Calculated properties

Compound  Space group  Method  Result
LaSnSb2  P4/mmm  r2SCAN+rVV10  average QTAIM charge of La 1.47 e; average QTAIM charge of Sn -0.08 e; average QTAIM charge of Sb -0.69 e
tetragonal SrHfO3  P4/mbm, No. 127  DFT (r2SCAN)  average QTAIM charge of Sr 1.63 e; average QTAIM charge of Hf 2.68 e; average QTAIM charge of O -1.44 e
triclinic K3TiF6  P-1, No. 2  r2SCAN+U  average QTAIM charge of K 0.90 e; average QTAIM charge of Ti 2.19 e; average QTAIM charge of F -0.82 e
LaFe12  I4/mmm  DFT (r2SCAN)  average QTAIM charge of La 1.38 e; average QTAIM charge of Fe -0.12 e
tetragonal MgNi2Pt9  P4/mmm, No. 123  DFT (r2SCAN)  average QTAIM charge of Mg 1.66 e; average QTAIM charge of Ni 0.55 e; average QTAIM charge of Pt -0.31 e
monoclinic SrAg3In6  P21/m, No. 11  DFT (r2SCAN)  average QTAIM charge of Sr 1.34 e; average QTAIM charge of Ag -0.49 e; average QTAIM charge of In 0.02 e
triclinic C8H7N5O2  P-1, No. 2  r2SCAN+rVV10  average QTAIM charge of C 0.20 e; average QTAIM charge of H 0.11 e; average QTAIM charge of O -0.50 e; average QTAIM charge of N -0.27 e
orthorhombic Rb5LaO4  Pmmn, No. 59  r2SCAN+rVV10  average QTAIM charge of Rb 0.79 e; average QTAIM charge of La 1.89 e; average QTAIM charge of O -1.46 e
C18H28F6O6Zn  P-1  r2SCAN+rVV10  average QTAIM charge of Zn 1.46 e; average QTAIM charge of H 0.07 e; average QTAIM charge of C 0.45 e; average QTAIM charge of O -1.21 e; average QTAIM charge of F -0.68 e
cubic Cu3Co3Te2O12  I213, No. 199  r2SCAN+U  average QTAIM charge of Cu 1.27 e; average QTAIM charge of Co 1.43 e; average QTAIM charge of Te 3.39 e; average QTAIM charge of O -1.24 e
Bi3ZrNbO9  P21  DFT (r2SCAN)  average QTAIM charge of Bi 1.98 e; average QTAIM charge of Zr 2.66 e; average QTAIM charge of Nb 2.83 e; average QTAIM charge of O -1.27 e
ScRuRhSi  F-43m  DFT (r2SCAN)  average QTAIM charge of Sc 1.51 e; average QTAIM charge of Ru -0.81 e; average QTAIM charge of Rh -0.92 e; average QTAIM charge of Si 0.21 e